First-principles data

formula	space group	case	method	remark	result
WZrCO	R3m	hafnium atom occupying a zirconium lattice site (HfZr), sublattice concentration 1/7	DFT (PBE)	doubtful: it includes the strain energy of another functional's geometry	substitution energy E_sub -0.3 eV
LiInSe2	Pna21	(010) surface, 17.1 Å film	PBE0@PBE	-	VBM depth below vacuum 7.1 eV
Fe3Co2	Fmmm	(010) surface, 5.9 Å film	DFT (PBEsol)	doubtful	density of states within about 0.2 eV of the Fermi energy 1.040 states/eV per atom
SnSSe	C2/m	-	r2SCAN+D3(BJ)	-	average layer-to-layer distance 6.103 Å
Mg4GeSiO8	P3m1	neutral antisite germanium on the magnesium sublattice (GeMg) (site 1 of 2), supercell of 28 atoms	DFT (PBE)	-	avg. 1NN radial relaxation around the defect (+ outward, − inward) 0.148 Å; maximum host-atom displacement Δr_max 0.199 Å
NiCoV2Si2	R3m	neutral vacancy on the silicon sublattice (v(Si)) (next to 3 Co and 1 Ni), supercell of 24 atoms	LAK	doubtful	density of states within about 0.4 eV of the Fermi energy 0.253 states/eV per atom
WTaSi4	Cmmm	(010) slab, film 8.0 angstroms in thickness	DFT (PBEsol)	-	surface energy per unit area 2.4 J/m^2
CrKP2S7	C2	-	DFT (PBE)	-	calculated widest gap in the density of states around EF 1.196 eV; calculated occupied-unoccupied gap 1.196 eV